Simulation summary

Within PET-OMAD-S+D3(BJ) (machine-learned potential), strontium silver sulfide (SrAg2S2) (I4/mmm) is found to have a bulk modulus B0 of 76 GPa.
Within PBEsol, Si5GeP8 (R-3m) is found to have a bulk modulus B0 of 106 GPa.
Within PBEsol, TaRu2Si (P4/mmm) is found to have a bulk modulus B0 of 279 GPa.
Within PET-OMAD-S+D3(BJ) (machine-learned potential), SiSTe (P21/c) is found to have a bulk modulus B0 of 22 GPa.
Bi3O4I (P4/mmm) was studied in LDA, where its bulk modulus B0 equals 74 GPa.
vanadium molybdenum nitride (VMo2N3) (R32) was studied in PET-MAD-S 1.6 (machine-learned potential), where its bulk modulus B0 equals 267 GPa.
Within PBEsol, NbSi2C3 (P63mc) is found to have a bulk modulus B0 of 208 GPa.
W3MoGeSi7 (P4mm) was studied in PET-MAD-S 1.6 (machine-learned potential), where its bulk modulus B0 equals 195 GPa.
intermetallic Sc3Hf2AlRh6 (Immm) was studied in SevenNet-l3i5 (machine-learned potential) (remark: doubtful: it relaxed to a cell whose proportions differ from the given one's by over 8%), where its bulk modulus B0 equals 161 GPa.
intermetallic Ag6Ga (C2/m) was studied in MACE-MPA-0 (machine-learned potential), where its bulk modulus B0 equals 77 GPa.
Within PET-OMat-S (machine-learned potential), Mg3PtAl3Si2 (P-62m) is found to have a bulk modulus B0 of 83 GPa.
InAlSe2 (Pnma) was studied in PET-OMat-S (machine-learned potential), where its bulk modulus B0 equals 12 GPa.